formula, space group, system, method, remark, result
wurtzite GaN, P63mc, "Fe on Ga's site next to interstitial Li, charge +1, spin 5/2, about Cs symmetry, nucleus: N with 3 Ga at 1.94 to 1.95 Å and 1 Fe at 1.97 Å, 1.97 Å from the atom with the most spin", PBEsol on HSE06 geometries, -, a_iso(¹⁴N) 4.56 MHz; axial part b of the ¹⁴N hyperfine interaction (A∥ = a_iso + 2b) 0.92 MHz; e²Qq/h (¹⁴N) -0.66 MHz; atomic spin population (Voronoi partitioning) 0.205 electrons
AlN, -, "gallium–sulfur complex (Ga_Al–S_N), charge 0, spin 1/2, about Cs symmetry, nucleus: N with 3 Al at 1.86 to 1.88 Å and 1 Ga at 1.97 Å, 1.97 Å from the atom with the most spin", r2SCAN on HSE06 geometries, in a test radical the isotropic part was over 25% off the all-electron value, a_iso(¹⁴N) 40.7 MHz; axial part b of the ¹⁴N hyperfine interaction (A∥ = a_iso + 2b) 2.83 MHz
h-BN, P6₃/mmc, "carbon–hydrogen complex (C_N–Hᵢ), at the measured lattice, charge -1, spin 1/2, about C3v symmetry, nucleus: N with 3 B at 1.44 to 1.45 Å, 5.16 Å from the atom with the most spin, mean of 3 alike", r2SCAN on HSE06 geometries, this charge is never the stable one; in a test radical the isotropic part was over 25% off the all-electron value, a_iso(¹⁴N) 1.29 MHz; axial part b of the ¹⁴N hyperfine interaction (A∥ = a_iso + 2b) 0.16 MHz